DFT results

Within r²SCAN+U shifted to the HSE06 gap, BaMn8O16 (P2/c) is found to have an absorption coefficient at 589 nm from direct transitions of 17 per μm.

Within r²SCAN+U+rVV10 shifted to the HSE06 gap, monoclinic GaTiI4 (C2/m, #12) is found to have an absorption coefficient at 589 nm from direct transitions of 21 per μm.

monoclinic KMgNiCl6 (C2, #5) was studied in r²SCAN+U+rVV10 shifted to the HSE06 gap, where its absorption coefficient at 589 nm from direct transitions equals 11 per μm.

Within r²SCAN shifted to the HSE06 gap, monoclinic SrAgO2 (C2/m, #12) is found to have an absorption coefficient at 589 nm from direct transitions of 42 per μm.